First-principles data

Compound & Symmetry & Method & Result \\
\hline
Na$_2$CeTiCl$_8$ & P2/m, #10 & r²SCAN+U+rVV10 & mean Bader charge (Na) 0.89 e; mean Bader charge (Ce) 2.09 e; mean Bader charge (Ti) 1.94 e; mean Bader charge (Cl) -0.73 e \\
barium yttrium tantalate & I4/m, #87 & r²SCAN & mean Bader charge (Ba) 1.58 e; mean Bader charge (Y) 2.21 e; mean Bader charge (Ta) 3.00 e; mean Bader charge (O) -1.40 e \\
ScMnGa5 & P4/mmm & r²SCAN & mean Bader charge (Sc) 1.44 e; mean Bader charge (Mn) 0.15 e; mean Bader charge (Ga) -0.32 e \\
Na$_2$CaVO(PO$_4$)$_2$ & Pnma, #62 & r²SCAN+U & mean Bader charge (Na) 0.89 e; mean Bader charge (Ca) 1.67 e; mean Bader charge (V) 2.20 e; mean Bader charge (P) 3.87 e; mean Bader charge (O) -1.49 e \\
CsCl-type magnesia & - & r²SCAN & mean Bader charge (Mg) 1.73 e; mean Bader charge (O) -1.73 e \\
Mn$_{22}$FeC$_6$ & Fm-3m, #225 & r²SCAN & mean Bader charge (Mn) 0.42 e; mean Bader charge (Fe) -0.13 e; mean Bader charge (C) -1.52 e \\
V2MnNi9 & P4/mmm & r²SCAN & mean Bader charge (V) 1.16 e; mean Bader charge (Mn) 0.71 e; mean Bader charge (Ni) -0.34 e \\
C$_4$H$_{14}$N$_2$O$_{10}$S$_2$V & P-1, #2 & r²SCAN+U+rVV10 & mean Bader charge (N) -1.11 e; mean Bader charge (H) 0.30 e; mean Bader charge (V) 2.14 e; mean Bader charge (C) 0.28 e; mean Bader charge (O) -1.34 e; mean Bader charge (S) 4.07 e \\
AgSn2(PO4)3 & R-3c & r²SCAN & mean Bader charge (Ag) 0.78 e; mean Bader charge (Sn) 2.80 e; mean Bader charge (P) 3.92 e; mean Bader charge (O) -1.51 e \\
Pd$_5$SnAs & P4/mmm, #123 & r²SCAN & mean Bader charge (Pd) -0.19 e; mean Bader charge (Sn) 0.82 e; mean Bader charge (As) 0.14 e \\
Y$_3$As$_2$S & Immm, #71 & r²SCAN & mean Bader charge (Y) 1.81 e; mean Bader charge (As) -1.92 e; mean Bader charge (S) -1.58 e \\
Y3Zn3In2 & Cmcm & r²SCAN & mean Bader charge (Y) 1.55 e; mean Bader charge (Zn) -0.96 e; mean Bader charge (In) -0.88 e \\
SmRe$_2$ & P6$_3$/mmc, #194 & r²SCAN & mean Bader charge (Sm) 1.41 e; mean Bader charge (Re) -0.71 e \\
SrSc$_4$Zn$_5$ & P4/mmm, #123 & r²SCAN & mean Bader charge (Sr) 1.19 e; mean Bader charge (Sc) 1.44 e; mean Bader charge (Zn) -1.39 e \\
PdAu6Zn2 & C2/m & r²SCAN & mean Bader charge (Pd) -0.13 e; mean Bader charge (Au) -0.21 e; mean Bader charge (Zn) 0.68 e \\
Sr$_3$As$_4$ & Fdd2, #43 & r²SCAN+rVV10 & mean Bader charge (Sr) 1.42 e; mean Bader charge (As) -1.06 e \\
CaCuGe$_3$ & I4mm, #107 & r²SCAN & mean Bader charge (Ca) 1.43 e; mean Bader charge (Cu) -0.28 e; mean Bader charge (Ge) -0.38 e \\
TiCuBi & Pmma, #51 & r²SCAN+rVV10 & mean Bader charge (Ti) 1.30 e; mean Bader charge (Cu) -0.84 e; mean Bader charge (Bi) -0.46 e \\
Y$_2$FeIrSi$_2$ & P-4m2, #115 & r²SCAN & mean Bader charge (Y) 1.57 e; mean Bader charge (Fe) -0.22 e; mean Bader charge (Ir) -2.08 e; mean Bader charge (Si) -0.41 e \\
Y8GaP3Se4 & R-3m & r²SCAN & mean Bader charge (Y) 1.77 e; mean Bader charge (Ga) -2.11 e; mean Bader charge (P) -2.01 e; mean Bader charge (Se) -1.50 e \\
La2SiN3 & Cmce & r²SCAN & mean Bader charge (La) 1.69 e; mean Bader charge (Si) 3.12 e; mean Bader charge (N) -2.17 e \\
Ni$_3$ZnSi$_5$ & C2/c, #15 & r²SCAN & mean Bader charge (Ni) -0.92 e; mean Bader charge (Zn) 0.41 e; mean Bader charge (Si) 0.47 e \\
Zn5Al & P4/mmm & r²SCAN & mean Bader charge (Zn) -0.09 e; mean Bader charge (Al) 0.43 e \\
Rb$_2$Sc$_2$SnS$_6$ & C2/m, #12 & r²SCAN+rVV10 & mean Bader charge (Rb) 0.82 e; mean Bader charge (Sc) 1.89 e; mean Bader charge (Sn) 1.73 e; mean Bader charge (S) -1.19 e \\
K$_4$GdNp$_3$O$_{12}$ & C2/m, #12 & r²SCAN+U & mean Bader charge (K) 0.86 e; mean Bader charge (Gd) 2.19 e; mean Bader charge (Np) 2.79 e; mean Bader charge (O) -1.17 e \\
MgCr$_4$S$_8$ & R-3m, #166 & r²SCAN & mean Bader charge (Mg) 1.71 e; mean Bader charge (Cr) 1.40 e; mean Bader charge (S) -0.92 e \\
Cs3I2Cl & P-3m1 & r²SCAN+rVV10 & mean Bader charge (Cs) 0.83 e; mean Bader charge (I) -0.81 e; mean Bader charge (Cl) -0.86 e \\
Sc$_{12}$Co$_6$Sb & Im-3, #204 & r²SCAN & mean Bader charge (Co) -1.93 e; mean Bader charge (Sb) -2.18 e \\
NbS$_2$I$_2$ & C2/m, #12 & r²SCAN+rVV10 & mean Bader charge (Nb) 1.61 e; mean Bader charge (S) -0.37 e; mean Bader charge (I) -0.44 e \\
MgMnGa$_2$ & P4/mmm, #123 & r²SCAN & mean Bader charge (Mg) 1.57 e; mean Bader charge (Mn) 0.17 e; mean Bader charge (Ga) -0.87 e \\
Ba2ThMg2Bi4 & C2/m & r²SCAN+rVV10 & mean Bader charge (Ba) 1.31 e; mean Bader charge (Th) 1.76 e; mean Bader charge (Mg) 1.49 e; mean Bader charge (Bi) -1.84 e \\
La3Ru4Si12 & Cmce & r²SCAN & mean Bader charge (La) 1.50 e; mean Bader charge (Ru) -0.87 e; mean Bader charge (Si) -0.08 e \\